Crystal; System; Functional; Remark; Total in-plane IR intensity per cell (both components added) [km/mol]
α-cristobalite SiO₂(101) surface with 4.9 single silanol groups per nm²; band of the O-H stretch of OH bonded to Hf and Si (one mode per cell) at the reacting site before the step O-HfCl2(OH)* + H2O → O-HfCl(OH)2* + HCl (earlier: HfCl4 binds at O-H and loses Cl as HCl, then H2O replaces the grafted group's Cl with OH, releasing HCl), simulation cell of 1.6 nm²; PBEsol; "not checked against measurements; rough, from few k-points"; 170